Calculated properties

compound & system & functional & remark & mean absolute C_Q(¹¹⁵In) (all sites) [MHz] & mean indium-115 quadrupolar coupling magnitude C_Q for the 12 atoms with 5 oxygen nearest neighbours [MHz] & mean indium-115 quadrupolar coupling magnitude C_Q for the 12 atoms with 6 oxygen nearest neighbours [MHz] \\
\hline
low-density a-InGaZnO$_4$ model with ρ = 5.53 g·cm⁻³ & 24 In atoms, melt-quench model no. 2, without defects & LAK on r2SCAN geometries & such values missed their lab check, which had only other elements; a learned potential made the glass & 198 & 233 & 162 \\